First-principles data

With r2SCAN+rVV10 shifted to the HSE06 gap, we obtain for Ba2AlCrTe5 (space group Cmc21) a refractive index for 589 nm light polarised parallel to the a-axis of 2.81, a refractive index for 589 nm light polarised parallel to the b-axis of 2.90 and a refractive index along the c axis at 589 nm of 3.00. With r2SCAN+rVV10 shifted to the HSE06 gap, we obtain for C19H14FNO2 (space group P-1) a n(589 nm) at 49° from the b axis of 1.71, a n (λ = 589 nm, E along another direction 49° from b) of 1.85 and a refractive index for 589 nm light polarised at an angle of 28° to the a-axis of 2.21.